First-principles data

With WC, we obtain for CoMnTe2 (space group P-3m1) a computed VBM–CBM gap of 0.00 eV.